I on Te's site in 2H-MoTe2 (space group P63/mmc) was studied in r²SCAN+rVV10, where its unpaired-electron count n_unp at a net charge of +1 equals 0.0, its unpaired-electron count n_unp at a net charge of 0 equals 1 and its local magnetic moment on the I atom in charge state 0, within its PAW sphere equals 0.01 Bohr magnetons.
Ag at an interstitial site (Agᵢ) in 2H-MoSe₂ was studied in r²SCAN+rVV10 (remark: the spin is unsure; a lower state may be missing), where its unpaired-electron count n_unp at a net charge of +1 equals 0.0, its unpaired-electron count n_unp at a net charge of 0 equals 1 and its local magnetic moment on the Ag atom in charge state 0, within its PAW sphere equals 0.06 Bohr magnetons.
Within r²SCAN+rVV10, F on Se's site in cristobalite-like GeSe2 (space group I-42d) is found to have an unpaired-electron count n_unp at a net charge of -3 of 0.0.
A B substitutional on Si (BSi) in 4H-SiC (Wyckoff 2b site, 4-fold coordinated by C, mean neighbour distance 1.89 Å) was studied in r2SCAN, where its unpaired-electron count n_unp at a net charge of 0 equals 1 and its unpaired-electron count n_unp at a net charge of -1 equals 0.0.